Calculated properties

InAlP2 in P-4m2, Sb_Al defect
functional: r2SCAN
distance from the Sb atom to its nearest neighbour, P (charge -1): 2.59 Å
displacement of the Sb atom from the lattice site (charge -1): 0.66 Å